Calculated properties

Within rev-vdW-DF2, CCCHC(C)O adsorbed on Rh(100) is found to have a shortest bond from adsorbate C to surface Rh of 1.91 Å, a longest C-C bond length within the adsorbate of 1.54 Å, a C-H bond length within the adsorbate of 1.09 Å and a C-O bond length within the adsorbate of 1.21 Å.